## Y2InGaO6 (R3)
PBEsol results
remark: without LO-TO splitting
highest-frequency Γ mode without LO–TO splitting: 605 cm⁻¹